Calculated properties

Within r2SCAN+D4, the Sb_{Te} defect (site 1 of 3) in tetragonal Cd₅MgTe₆ (space group P-4m2) (substituted fraction x = 1/12) is found to have a substitutional energy of 1.79 eV.
Within hybrid DFT (HSE06), the (010) surface of monoclinic CrTi₅N₆ (space group C2/m) (d_slab = 13.3 Å) (remark: not the ground state) is found to have a magnetization M of 0.16 μB/atom.